Computed values

DLPNO-CCSD(T)/CBS//B3LYP-D4 plus ωB97M-V/SMD solvation run on the aqueous cleavage of the Si-N bond of SiH2(NH2)-NHSiH3 (a cluster model of hydrogen-rich nitride or polysilazane) by water, 3 further explicit waters, in pure water, associative path (remark: this method missed its lab check) finished: Gibbs energy of the product complex relative to the separated reactants (25 °C) = -33.4 kJ/mol
PBE0-D3(BJ)/SMD//B3LYP-D4 run on the aqueous cleavage of the Si-Si bond of Si(SiH3)2(OH)-SiH3 (a cluster model of silicon) by water (helped by ethylenediamine), 3 further explicit waters, etchant at 1 mol/L, associative path (remark: this method missed its lab check) finished: Gibbs energy of the product complex relative to the separated reactants (25 °C) = -67.4 kJ/mol